First-principles data

[DFT-r2SCAN] an O vacancy with added 2 F near the interface of amorphous Al2O3 on amorphous In3GaZn2O8, 0.6 Å into the amorphous In3GaZn2O8 from interface 2 (remark: one site in one model; shallow levels aren't counted): stable defect charge from VBM to CBM of amorphous In3GaZn2O8 = 0.00 e
[DFT-HSE06] near-interface W_In plus H in an a-HfO2/a-In3GaZn2O8 stack, 6.6 Å into the amorphous In3GaZn2O8 from interface 1 (remark: one site in one model; shallow levels aren't counted): stable defect charge from VBM to CBM of amorphous In3GaZn2O8 = 4 e